Computed values

compound; space group; system; theory; remark; result
Mn-Zn compound MnZn3; Pm-3m, No. 221; -; SevenNet-l3i5 (machine-learned potential); not the ground state; bulk modulus K 101 GPa
MgZnO2 (magnesium zinc oxide); P4/mmm, No. 123; +2% uniaxial strain along [100], other dimensions held; PBE; doubtful; hole conductivity effective mass (directional harmonic mean) 0.744 m₀
Zn2AsF; R3m, No. 160; at 10 GPa; PBEsol; -; mean atomic volume 14 A^3/atom
In2GaAlO6 (indium gallium aluminum oxide); R3, No. 146; +2% biaxial strain in the (0001) plane; RPBE; -; "hole conductivity effective mass (directional harmonic mean) 2.696 m₀; energy relative to the unstrained structure 9.622 meV atom⁻¹; mean in-plane stress σ∥ (positive = tensile) 6.777 GPa"